First-principles data

Pn-3m SiC2N4(100) on I41/a ZrGeO4(001)
functional: r²SCAN+rVV10 with HSE06 band edges
VBO (SiC2N4 relative to ZrGeO4): 1.21 eV
CBO (SiC2N4 relative to ZrGeO4): 0.953 eV